DFT results

ωB97X-D3(BJ) gives the gas-phase reaction NH3 + cyclo[OSiH2OSiH2OSiH2OSiH2] → NH2SiH2OSiH2OSiH2OSiH2OH (second reactant: a molecular model of a siloxane ring of four Si; surface modeled: silica) a product Hirshfeld net charge on the reaction-site Si of 0.44 e.